2H-NbSe2, uniaxially strained by +2% along [11-20] | HISS | calculated band gap: 0.00 eV [experimental value: unstrained NbSe2 (P63/mmc): band gap = 0 eV (a metal, no gap)]
Pb2Ba (P6/mmm) | r2SCAN | calculated band gap: 0.00 eV
Al4NiPtCu2 (Pmmm) | r2SCAN | calculated band gap: 0.00 eV
InSrN (P4/nmm) | MVS | calculated band gap: 0.00 eV
Au2Cs4AsP (Amm2) | HSE06 | calculated band gap: 1.45 eV
As4SO7 (P-1), at 4.5 GPa | HSE06+D3(BJ) | calculated band gap: 3.73 eV
rutile WO2 | HSE06+D3(BJ) | calculated band gap: 0.00 eV
NbMnSe3 (P2_1/m), fixed MnVSe3 cell | HSE06 | calculated band gap: 0.00 eV
Cu2GeSe3 (Cmc2_1), -1.5% biaxial strain in (010), no Poisson relaxation | N12-SX | calculated band gap: 1.00 eV [experimental value: unstrained Cu2GeSe3 (tetragonal): band gap = 0.79 eV (77 K, photoconductivity)]
AgScSe2 (P3m1) | LDA | calculated band gap: 0.98 eV
WRh2Al3 (P4/mmm) | HLE17 | calculated band gap: 0.00 eV
C14H12O8S4 (P-1), uniaxially strained by +3.6% along [100] | M06-2X | calculated band gap: 4.10 eV